DFT results

Crystal, System, Theory, Remark, Result
"free-standing SnO₂(001) thin film (rutile, P42/mnm, 16 cation layers)", uncovered surfaces, r2SCAN+rVV10, not checked against measurements, "mean bond length in cation layer 7 (counted from the surface, mean of both faces) 2.060 Å; mean bond length in cation layer 8 (counted from the surface, mean of both faces) 2.061 Å"
3-layer stack of WSi2N4 in AbBcBbA BcCaCcB CaAbAaC stacking, "stacking sequence read from the bottom up, capital letters denote anions", DFT-LDA, not checked against measurements, lattice constant (fixed at the lone layer's) 2.885 Å; electrostatic potential step (vacuum above minus below) 280.1 mV; out-of-plane 2D polarization (positive upward) 2.480 pC/m
MoF₅_ads → MoF₄_ads + F_ads on silicon-terminated Mo₅Si₃(110), -, harmonic transition-state theory on optB88-vdW//rev-vdW-DF2, the same calculation in rev-vdW-DF2 missed its lab check on barriers; it probably has a faster way to split, "log10 of the forward rate constant in s⁻¹ (200 °C) 12.3; log10 of the forward rate constant in s⁻¹ (300 °C) 12.4; log10 of the forward rate constant in s⁻¹ (400 °C) 12.4; log10 of the backward rate constant in s⁻¹ (300 °C, per site at unit coverages) 10.2; log10 of the reaction probability per collision from the gas (300 °C) 0.0"
amorphous indium gallium oxide (In:Ga = 1:2 in atomic ratio) with interstitial hydrogen, S3 (180-atom structural model), r2SCAN + transition-state theory, "a learned potential made the glass; the activation energy is too high, to judge by measurements", "activation energy of the defect's diffusivity (charge +1, 100 to 400 °C) 1.09 eV; log10 of the diffusivity's Arrhenius prefactor in cm²/s (charge +1, 100 to 400 °C) -1.5"
"Si DB with three O nearest neighbours near the interface of SiO₂/4H-SiC, polar faces", "4.6 Å into the amorphous SiO2 from interface 1, the Si face, (0001), of 4H-SiC against SiO2, total charge 0, reaction: Si• + HF → Si-F + H", HISS + transition-state theory with a kT/h prefactor, "one path at one site in one model; the released atom ends up bonded, not free; an end point may not be fully relaxed; more than one step, with one saddle converged; not checked against measurements", log10 of the zero-point-corrected reverse rate per second (at 125 °C) -42.5; log10 of the zero-point-corrected reverse rate per second (at 400 °C) -19.6
CH₃CH₂C* → CH₃CHC* + H* on the Si-terminated C54-TiSi₂(111) surface, -, harmonic transition-state theory on rev-vdW-DF2, this method missed its lab check on barriers, "log10 of the forward rate constant in s⁻¹ (200 °C) 7.1; log10 of the forward rate constant in s⁻¹ (300 °C) 8.1; log10 of the forward rate constant in s⁻¹ (400 °C) 8.7; log10 of the backward rate constant in s⁻¹ (300 °C, per site at unit coverages) 8.7"
nitrogen vacancy (V_N) in the vicinity of the SiO₂/GaN(11̄00) interface, "4.4 Å inside the GaN layer from interface no. 2, 4-fold Ga coordination", TASK, one site in one model; one charge is only metastable; the same calculation in HSE06 missed its lab check, transition level above valence band of GaN (+3/+2) -0.05 eV; transition level above valence band of GaN (+3/+1) -0.11 eV; transition level above valence band of GaN (+2/+1) -0.17 eV
gas-phase dissociation BMe(AsH3) → B(AsH3) + CH3, -, ωB97M-V//ωB97X-D3(BJ), not checked against measurements; a ground state's spin is unsure, bond dissociation energy at 0 K 3.88 eV